Within r2SCAN ΔSCF on r2SCAN+rVV10 geometries, a surface In atom (bonded to 3 As, and to Br of the adsorbate; 0.3 Å below the adsorbate-free surface's top heavy atom) beside reacted HBr (split into Br (on In) and H (on As)) on bare In0.5Ga0.5As(110) surface (coverage 0.69 per nm²) (remark: its lab check passed, but had no case like this; the alloy is an ordered stand-in; its calibration, in a metal, may not carry over; other products may be lower) is found to have a BE(In 3d5/2) relative to E_vac of the surface prior to adsorption (single-line experimental calibration) of 448.83 eV.
carbon on the oxygen site with added hydrogen near the interface of a-HfO2 on a-InGa3Zn2O8 (0.1 Å into the amorphous HfO2 from interface 1) was studied in r2SCAN (remark: one site in one model; includes a wider rearrangement of the stack; the passivant doesn't stay bonded at the defect; not checked against measurements), where its binding energy of H relative to a free H atom (positive if bound), Fermi level at the VBM of amorphous InGa3Zn2O8 equals 4.11 eV, its E_bind of H (isolated-atom reference, positive = stable against loss of the atom), E_F at mid-gap of amorphous InGa3Zn2O8 equals 3.25 eV and its binding energy of H relative to a free H atom (positive if bound), Fermi level at the CBM of amorphous InGa3Zn2O8 equals 2.40 eV.
Within r2SCAN ΔSCF on r2SCAN+rVV10 geometries, a C atom (bonded to 2 H and 2 C) of intact adsorbed Si(nPr)(OMe)3 on bare Mo(110) (coverage 0.65 per nm²) (remark: not checked against measurements; at best metastable, as a reacted form is lower; the hole is probably overscreened in this small cell; a charge-transfer final state, so the main line may lie higher) is found to have a core-level C 1s binding-energy shift (relative to C bonded to 2 H and 2 C in gaseous Si(nPr)(OMe)3, after adding the adsorbate-free surface's work function) of 0.68 eV and a final-state (screening) part of the C 1s shift (relative to C bonded to 2 H and 2 C in gaseous Si(nPr)(OMe)3, after adding the adsorbate-free surface's work function) of -1.27 eV.
a shorted capacitor of polar (Pca21) Hf0.5Zr0.5O2 (001) between N-ended TiN(111) electrodes (6 cation planes thick, ordered alloy, rock-salt TiN strained to fit the film, abrupt single-domain model, polarization counted from cubic fluorite, at the interface that the polarization points toward) was studied in r2SCAN+rVV10 (remark: not checked against measurements; an electrode reconstructed; the film reconstructed here), where its areal density of O(film)–Ti(electrode) contacts equals 1.3 per nm², its shortest O(film)–Ti(electrode) distance equals 2.02 Å, its interatomic distance averaged over O(film)···Ti(electrode) contacts equals 2.02 Å, its areal density of Hf(film)–N(electrode) contacts equals 6.3 per nm², its shortest Hf(film)–N(electrode) distance equals 2.24 Å and its interatomic distance averaged over Hf(film)···N(electrode) contacts equals 2.53 Å.